Compound; Space group; System; Method; Result
ZnCdGaAl3O8; R3m, No. 160; -1.5% biaxial strain in the (0001) plane; PBEsol; calculated smallest direct gap 2.869 eV
NaCr4Mn3O12; Im-3; -; PBE+U; lattice constant a 7.431 Å